First-principles data

Formula & Symmetry & System & Method & Electronic DOS in a window of about ±0.4 eV centered on the Fermi energy [states/eV per atom] \\
\hline
BaAu$_{3}$Si & I4mm & Pt on the Au site (9-fold site), 1 in 15 & MS1 & 0.405 \\